Computed values

Crystal	Symmetry	System	Theory	Remark	Result
SiC	P6_3mc	Sc_Si at the Si core of the vacancy-type Frank partial dislocation, 4H polytype, b = 1/4[0001], line direction ⟨11-20⟩, fault plane (0001), lowest-energy core found, one defect every 12.3 Å along the line	r2SCAN meta-GGA	this method missed its lab check in Si; the clean core has a lower form, which was corrected for	defect–dislocation interaction energy at EF = Eg/2 above the VBM, attraction counted as positive, charge 0 at the core and -1 in bulk 2.31 eV; dislocation binding energy of the defect with charge 0, positive if attractive 3.37 eV; dislocation binding energy of the defect with charge -1, positive if attractive 2.13 eV
GaAs	F-43m	N substituting for As at the Ga core of the Lomer edge dislocation, Burgers vector 1/2⟨110⟩, line along ⟨110⟩, glide plane (001), core structure: 5/7 ring, one defect per 16.0 Å of line	HSE06 on r2SCAN geometries	the same calculation in r2SCAN missed its lab check in Si; the crystal between the cell's cores is strongly sheared	segregation energy to the dislocation with EF at VBM + 0.28 eV, sign chosen so that positive means attraction 1.17 eV; segregation energy to the dislocation with EF at VBM + 0.69 eV, sign chosen so that positive means attraction 1.16 eV